1. caesium tetrafluoroaluminate (CsAlF₄) [P6̄2m]: DFT-r2SCAN r2SCAN-calculated ε_inf 2.11
2. In₂AlAsSe₃ [Cm], temperature: 300: Boltzmann equation in the hybrid HSE06 average lattice thermal conductivity at room temperature from the Boltzmann transport equation (HSE06) 5.17 W/(m K), phonon thermal conductivity κph in the direction where it is lowest, from the Boltzmann equation with HSE06 at room temperature 3.58 W/(m K), κL,max/κL,min at room temperature (HSE06, BTE) 2.01, HSE06-BTE average phonon linewidth normalized by frequency at room temperature 0.98 %
3. strontium magnesium germanide SrMgGe [Pnma]: DFT-r2SCAN net magnetic moment μ 0.00 Bohr magnetons per atom
4. Ra3Sr3Sb2N2 [P63/mmc], (10-10) surface: r2SCAN+rVV10 ionisation energy 2.96 eV
5. ordered W₀.₁₈₇₅Mo₀.₈₁₂₅ [Amm2]: DFT-r2SCAN heat of formation 0.00 eV/atom
6. TiFe2B4 [Immm], (001) surface: DFT-r2SCAN specific surface energy 2.55 J m-2
7. magnesium zinc beryllium oxide MgZn₂BeO₄ [I4̄2m], (103)-oriented surface: DFT-r2SCAN specific surface energy 1.48 J m-2
8. antifluorite Rb2Te [Fm-3m]: HSEsol (remark: without LO-TO splitting) top zone-centre optical mode 85 cm-1
9. Sr₃Ga₃Al intermetallic [C2/m]: isotropic Eliashberg theory in r2SCAN isotropic Eliashberg Tc 0.5 K
10. KSn3As3 [Pnma]: r2SCAN+rVV10 theoretical density 5.08 g cm⁻³, energy relative to competing phases -30 meV/atom, cohesive energy (E_coh) 3.25 eV/atom
11. tristrontium aluminate (Sr₃Al₂O₆) [I4/mmm]: MPB, on r2SCAN with the gap of HSE06 min. wavelength for anomalous dispersion (negative β2) in a waveguide 619 nm
12. strontium gallium phosphide Sr₃Ga₂P₄ [C2/c]: strained cells' levels (r2SCAN, without spin-orbit coupling) hole deformation potential 1.9 eV
13. enargite-type copper(I) tetrathiophosphate: DFT-r2SCAN lattice thermal conductivity along the a axis at room temperature from the Boltzmann transport equation with r2SCAN 4.39 W/(m K), lattice thermal conductivity along the b axis at room temperature (BTE, r2SCAN) 4.17 W/(m K), c-axis lattice thermal conductivity at room temperature from the Boltzmann transport equation with r2SCAN 5.86 W/(m K), phonon mean-free-path at a normalised accumulated thermal conductivity of 0.5 at room temperature (Peierls–Boltzmann equation, r²SCAN) 144.7 nm, r2SCAN-BTE orientationally averaged lattice thermal conductivity at room temperature in the isotopically pure limit 4.83 W/(m K), four-phonon contribution to the total scattering rate of heat-carrying phonons at room temperature (BTE, r2SCAN) 12.8 %
14. rubidium platinum oxide Rb₃PtO₄ [I4/mmm]: r2SCAN, with HSE06's ε∞ highest Γ-point phonon frequency including LO–TO splitting 695 cm-1
15. zirconium titanium carbide Zr₂Ti₂C₃ [C2/m]: DFT-r2SCAN 300 K resistivity of 8-nm-wide square nanowires from r2SCAN, corrected for spin-orbit interaction where applicable 26.3 μΩ cm, Drude relaxation time at room temperature (r2SCAN, with any spin-orbit correction) 17.5 fs, electrical resistivity due to phonon scattering at 77 K in the Ziman approximation, using r2SCAN with any correction for spin-orbit interaction 1.40 μΩ cm, plasma energy ħω_p (r2SCAN) 3.45 eV, (1/ρ)(dρ/dT) of the phonon-limited resistivity at room temperature in r2SCAN with any SOC correction 0.483 % per K, ρ_max/ρ_min over directions (r2SCAN, SOC-corrected where applicable) 3.26
16. defect chalcopyrite cadmium indium selenide [I4̄]: TASK calculated min. direct gap minus Eg (TASK mGGA) 0.00 eV